Simulation summary

compound & symmetry & case & theory & remark & nuclear quadrupole coupling constant (NQCC) of gallium-69 [MHz] & ∫(ρ↑ − ρ↓) dV over the atom's Voronoi cell [electrons] \\
\hline
GaN (gallium nitride) & - & nearest-neighbor $\mathrm{In_{Ga}}$–$\mathrm{Fe_{Ga}}$ pair, charge +1, spin 2, about Cs symmetry, nucleus: Ga with 4 N at 1.93 to 1.99 Å, 3.24 Å from the atom with the most spin, mean of 2 alike & r2SCAN on HSE06 geometries & - & 11.2 & 0.009 \\
β-gallium oxide & C2/m & $\mathrm{Sb_{Ga}}$ center, charge +1, spin 1/2, on the Ga site with 6 O at a mean 2.00 Å, about Cs symmetry, nucleus: Ga with 4 O at 1.82 to 1.85 Å, 3.42 Å from the atom with the most spin, mean of 2 alike & r2SCAN on HSE06 geometries & this charge is never the stable one & -23.7 & 0.009 \\
monoclinic ZrO2 & P21/c & C on O's site next to Ga on Zr's site, charge +2, spin 1/2, on the O site with 3 Zr at a mean 2.09 Å, about C1 symmetry, nucleus: Ga with 1 C at 1.90 Å and 4 O at 1.93 to 2.04 Å, part of the defect, 1.9 Å from the atom with the most spin & r2SCAN on HSE06 geometries & - & -27.8 & 0.031 \\